First-principles data

orthorhombic Ru2Ir [Immm, #71], (100)-oriented surface, 6.8 Å thick film by RPBE => work function 3.92 eV
hexagonal ZrWN2 [P-6m2, #187], point defect V_W^{×}, 32-atom host supercell by GGA-PBEsol => mean outward shift of the defect site's first shell of neighbours 0.255 Å, largest shift of a host atom 0.434 Å
trigonal MgZnO2 [P3m1, #156], (11-20)-oriented surface, 4.9 Å thick film by HSE => ionization energy 6.72 eV
orthorhombic HfTiSi4 [F222, #22], (110)-oriented surface, 8.5 Å thick film by GGA-PBE => surface energy 2.09 J/m²
CdHg2Te3 [Imm2], (010) surface, 13.8 Å film by GGA-PBEsol => ionization energy 5.03 eV
monoclinic Cd5S4Se [Cm, #8], point defect In_Cd (site 3 of 5), substitution level 1/15 by MACE-MPA-0+D3(BJ) (machine-learned potential) => substitution energy 0.23 eV
orthorhombic Y3Ga4AlN8 [C222, #21] by GGA-PBEsol => density 6.229 g/cm³, mean distance to the nearest neighbour 2.051 Å, lattice constant a 6.522 Å, lattice constant b 8.476 Å, lattice constant c 6.604 Å, mean distance from Ga to its 6 nearest neighbours 2.223 Å
tetragonal Si8C5Ge3 [P-4, #81], point defect As_C (site 4 of 4), substitution level 1/10 by GGA-PBEsol => lattice constant a 4.919 Å, lattice constant c 9.425 Å, mean distance from the doped site to its 4 nearest neighbours 2.388 Å, change in volume per atom 3.977 %
tetragonal Ti2VC2N [I4mm, #107] by GGA-PBEsol => volume 9.3 Å³ per atom
rhombohedral Al3In [R-3m, #166], point defect In_Al^{×}, -1.5% biaxial strain in the (111) plane, 36-atom supercell by GGA-PBE => mean outward shift of the defect site's first shell of neighbours 0.093 Å, largest shift of a host atom 0.170 Å
rhombohedral LaSc2GaO6 [R3, #146] by MACE-MPA-0 (machine-learned potential) => bulk modulus 145 GPa
cubic AlF3, point defect V_F^{×}, 32-atom simulation cell, F-rich chemical potentials by revPBE (remark: doubtful: it includes the strain energy of another functional's geometry) => formation energy 6.48 eV
rhombohedral Mn2Pt2SnSb [R3m, #160] by SevenNet-l3i5 (machine-learned potential) => shear modulus (Hill average) 24.29 GPa, Young's modulus (Hill average) 68.00 GPa, elastic constant C11 147.3 GPa, elastic constant C12 94.71 GPa, elastic constant C13 94.85 GPa, elastic constant C33 152.7 GPa
Li16Nb2N8O [R-3], neutral Cu interstitial, 27-atom cell, from the pure elements by AM05 (remark: doubtful: it includes the strain energy of another functional's geometry) => formation energy 3.75 eV
rhombohedral Al2S3 [R-3c, #167], (0001)-oriented surface, 10.9 Å thick film by r²SCAN => ionization energy 7.34 eV
β-GaS, nanosheet, 2 monolayers by DFT-LDA => electron affinity 4.16 eV
rhombohedral TlInF6 [R-3, #148] by PW91 => volume 16.5 Å³ per atom
orthorhombic HfTiSi2 [Pmc21, #26], (010)-oriented surface, 10.2 Å thick film by GGA-PBE => work function 3.64 eV
monoclinic Sb4As2PNF2 [Cm, #8] by GGA-PBE => volume 23.7 Å³ per atom
GePtS2Se2 [P2/m] by rVV10 => formation energy -0.36 eV per atom
Ti4AlGeC2 [P-6m2], In substituting for Ge, 1 in 4 by DFT-LDA => density of states within about 0.4 eV of the Fermi level 0.372 states/eV per atom
orthorhombic ScInAlN3 [Imm2, #44], (010)-oriented surface, 8.9 Å thick film by LAK => theoretical band gap 2.09 eV
tetragonal ZrO2 [P42/nmc, #137], (100)-oriented surface, 9.0 Å thick film by HSE06@PBE => electron affinity 1.51 eV; vs observed: ZrO2 (phase not stated): electron affinity 2.5 eV
monoclinic SnGeTe2 [Cm, #8] by r²SCAN => theoretical smallest direct gap 0.593 eV
B1 ScN, (110)-oriented surface, 15.8 Å thick film by GGA-PBEsol => mean distance to the nearest neighbour 2.154 Å, distance between the film's outermost nuclei 14.02 Å, shortest distance between two atoms 2.093 Å
trigonal Ga4TeSeS2 [P3m1, #156], point defect Sn_Ga (site 4 of 4), substitution level 1/16 by PBE+D3(BJ) (remark: doubtful) => substitution energy 1.27 eV
Ga3AlN3P [Cm] by r²SCAN (remark: doubtful) => hole mass (harmonic mean over directions) 0.380 m_e
B2 NiMn [Pm-3m], (110) surface, 10.1 Å film by GGA-PBE (remark: doubtful: it includes the strain energy of another functional's geometry) => surface energy 1.71 J/m²
monoclinic MgCdSTe [Cm, #8], point defect Al_Cd, (11-20) biaxial strain ε∥ = -0.5% (ordered-cell indexing), 11.1% Al by GGA-PBE => lattice constant a 7.495 Å, lattice constant b 4.355 Å, lattice constant c 7.576 Å, mean distance from the doped site to its 4 nearest neighbours 2.543 Å, change in volume per atom -0.294 %
cubic Li3As [Fm-3m, #225], (110)-oriented surface, 6.5 Å thick film by vdW-DF => electron affinity 3.25 eV
orthorhombic Ta3CN2 [Amm2, #38], (010)-oriented surface, 18.5 Å thick film by GGA-PBE => mean distance to the nearest neighbour 2.075 Å, distance between the film's outermost nuclei 17.47 Å, shortest distance between two atoms 1.977 Å
CdTe [P3m1], neutral Te vacancy, 36-atom cell by GGA-PBE => theoretical widest gap near the Fermi level 0.992 eV, theoretical gap between filled and empty levels 0.992 eV; vs observed: undoped CdTe (cubic, F-43m): band gap 1.44 eV (direct)